Compound & Symmetry & System & Functional & Remark & Isotropic ⁵⁷Fe hyperfine coupling constant A$_{iso}$ [MHz] & ⁵⁷Fe dipolar hyperfine parameter A$_{dip}$ (A∥ = A$_{iso}$ + 2A_dip) [MHz] \\
\hline
silicon & - & hydrogen-iron pair (H$_\text{i}$–Fe$_\text{i}$), charge +1, spin 1, about Cs symmetry, nucleus: Fe with 9 Si at 2.30 to 2.83 Å, part of the defect and with the most spin & r2SCAN on HSE06 geometries & transition-metal guests' couplings missed their lab check; the orbital term is left out, and may be large & -11.2 & -2.87 \\
monoclinic hafnia & - & interstitial iron atom (Fe$_\text{i}$), charge 0, spin 1, about C1 symmetry, nucleus: Fe with 3 O at 1.96 to 2.04 Å and 4 Hf at 2.55 to 2.75 Å, part of the defect and with the most spin & DD-PBE0 on HSE06 geometries & transition-metal guests' couplings missed their lab check; the orbital term is left out, and may be large & -38.8 & -6.90 \\
gallium(III) nitride & - & iron at the gallium position (Fe$_\text{Ga}$), charge 0, spin 5/2, about C3v symmetry, nucleus: Fe with 4 N at 1.96 to 1.97 Å, part of the defect and with the most spin & r2SCAN on HSE06 geometries & transition-metal guests' couplings missed their lab check; the orbital term is left out, and may be large & -10.9 & 0.05 \\
α-Al2O3 & R-3c & Fe on Al's site, charge 0, spin 5/2, about C3 symmetry, nucleus: Fe with 6 O at 1.92 to 2.07 Å, part of the defect and with the most spin & r2SCAN on HSE06 geometries & transition-metal guests' couplings missed their lab check; the orbital term is left out, and may be large & -16.3 & -0.12 \\